Crystal, Symmetry, Functional, Result, observed
Au4AgY2Lu3, R-3m, r²SCAN, mass density 11.94 g/cc; signed distance to the hull of all other phases (positive above) 18 meV atom⁻¹; cohesive energy per atom 4.58 eV per atom; density of states at the Fermi level 0.48 per eV per atom, -
WFe2Br12, P-31m, r2SCAN+rVV10, mass density 4.94 g/cc; signed distance to the hull of all other phases (positive above) -1 meV atom⁻¹; cohesive energy per atom 3.02 eV per atom, -
Cr2CsNS2, P4/mmm, GGA-PBE, mass density 4.57 g/cc; signed distance to the hull of all other phases (positive above) 43 meV atom⁻¹; cohesive energy per atom 4.12 eV per atom; density of states at the Fermi level 0.38 per eV per atom, -
Mn3Tl2F12, R-3m, r2SCAN+U, mass density 5.19 g/cc; signed distance to the hull of all other phases (positive above) 32 meV atom⁻¹, -
silver indium selenide, Pna2_1, r2SCAN+rVV10, mass density 5.72 g/cc; signed distance to the hull of all other phases (positive above) -15 meV atom⁻¹; cohesive energy per atom 3.30 eV per atom, "AgInSe2 (I-42d): cohesive energy = 3.122 eV per atom (heat of atomization); AgInSe2 (chalcopyrite, I-42d): density = 5.82 g/cm³ (298 K)"
Al2Zr3, P4_2/mnm, r²SCAN, mass density 5.31 g/cc; signed distance to the hull of all other phases (positive above) 37 meV atom⁻¹; cohesive energy per atom 5.29 eV per atom; density of states at the Fermi level 0.96 per eV per atom, density = 5.34 g/cm³ (X-ray density)
Ni2YGe2, I4/mmm, r²SCAN, mass density 7.34 g/cc; signed distance to the hull of all other phases (positive above) -46 meV atom⁻¹; cohesive energy per atom 4.95 eV per atom; density of states at the Fermi level 0.61 per eV per atom, -
lithium antimonate, Pnna, GGA-PBE, mass density 5.19 g/cc; signed distance to the hull of all other phases (positive above) -56 meV atom⁻¹; cohesive energy per atom 4.38 eV per atom, -
Co2Cs5O7, Cmcm, r2SCAN+U, mass density 4.54 g/cc; signed distance to the hull of all other phases (positive above) 77 meV atom⁻¹, -
cobalt(II) iodide, Pnnm, r2SCAN+U+rVV10, mass density 5.68 g/cc; signed distance to the hull of all other phases (positive above) 67 meV atom⁻¹, CoI2 (β): density = 5.45 g/cm³ (298 K)
FeSr4O5, C2, r2SCAN+rVV10, mass density 5.14 g/cc; signed distance to the hull of all other phases (positive above) 165 meV atom⁻¹; cohesive energy per atom 5.30 eV per atom, -
SnAl5Pt3Li, P3m1, r²SCAN, mass density 8.33 g/cc; signed distance to the hull of all other phases (positive above) 61 meV atom⁻¹; cohesive energy per atom 4.82 eV per atom; density of states at the Fermi level 0.29 per eV per atom, -
Sb2Se2S, Pnma, r2SCAN+rVV10, mass density 5.29 g/cc; signed distance to the hull of all other phases (positive above) 0 meV atom⁻¹; cohesive energy per atom 3.11 eV per atom, -
PtRb2C2, P-3m1, r2SCAN+rVV10, mass density 5.05 g/cc; cohesive energy per atom 4.77 eV per atom, -
GdC4, Immm, r²SCAN, mass density 5.52 g/cc; cohesive energy per atom 6.97 eV per atom; density of states at the Fermi level 0.19 per eV per atom, -
CaPtC2N2, P2_1/m, r²SCAN, mass density 4.61 g/cc; signed distance to the hull of all other phases (positive above) 281 meV atom⁻¹; cohesive energy per atom 5.83 eV per atom, -
TbRhBi, P63mc, r²SCAN, mass density 11.36 g/cc; signed distance to the hull of all other phases (positive above) 36 meV atom⁻¹; density of states at the Fermi level 0.73 per eV per atom, -
Ba2LiNaH6, P4/mmm, r²SCAN, mass density 3.70 g/cc; signed distance to the hull of all other phases (positive above) 17 meV atom⁻¹; cohesive energy per atom 2.62 eV per atom, -
Rb2CuFeO4, I-4, GGA-PBE, mass density 4.36 g/cc; signed distance to the hull of all other phases (positive above) 39 meV atom⁻¹; cohesive energy per atom 4.02 eV per atom; density of states at the Fermi level 0.35 per eV per atom, -
CrBaO3, P6_3/mmc, r²SCAN, mass density 5.76 g/cc; cohesive energy per atom 5.43 eV per atom; density of states at the Fermi level 0.46 per eV per atom, -
rubidium sesquioxide, R3c, r²SCAN, mass density 3.72 g/cc; signed distance to the hull of all other phases (positive above) -7 meV atom⁻¹; cohesive energy per atom 3.02 eV per atom; density of states at the Fermi level 0.49 per eV per atom, Rb4(O2)3 (I-43d): density = 3.53 g/cm³ (273 K)
GeIrS, P2_1/c, r²SCAN, mass density 9.91 g/cc; signed distance to the hull of all other phases (positive above) 17 meV atom⁻¹; cohesive energy per atom 5.18 eV per atom, -
ZrNa2S3, Imm2, rev-vdW-DF2, mass density 3.10 g/cc, -
Hf2SrBaO6, Pmma, r2SCAN+rVV10, mass density 8.02 g/cc; signed distance to the hull of all other phases (positive above) 12 meV atom⁻¹; cohesive energy per atom 7.17 eV per atom, -
Na5Li2Mo3O10, C2/m, r²SCAN, mass density 4.60 g/cc; cohesive energy per atom 4.73 eV per atom, -
MgBe2H6, Ibam, r²SCAN, mass density 0.93 g/cc; signed distance to the hull of all other phases (positive above) 22 meV atom⁻¹; cohesive energy per atom 2.72 eV per atom, -
PdSrB2O5, P1, r²SCAN, mass density 4.44 g/cc; cohesive energy per atom 5.89 eV per atom, -
LaRh2Zn2, I4/mmm, GGA-PBE, mass density 8.36 g/cc; signed distance to the hull of all other phases (positive above) 21 meV atom⁻¹; cohesive energy per atom 4.11 eV per atom; density of states at the Fermi level 0.37 per eV per atom, -
chromium arsenate, P-42_1m, r2SCAN+U, mass density 5.54 g/cc; signed distance to the hull of all other phases (positive above) -44 meV atom⁻¹, -
Rb2TiSb2S6, R-3, r2SCAN+rVV10, mass density 3.61 g/cc; signed distance to the hull of all other phases (positive above) 21 meV atom⁻¹; cohesive energy per atom 3.81 eV per atom, -
Dion–Jacobson Ta2NdCsO7, P4/mmm, r²SCAN, mass density 7.27 g/cc; signed distance to the hull of all other phases (positive above) 27 meV atom⁻¹, -
BaLi2, P6_3/mmc, r²SCAN, mass density 2.36 g/cc; cohesive energy per atom 1.73 eV per atom; density of states at the Fermi level 0.55 per eV per atom, -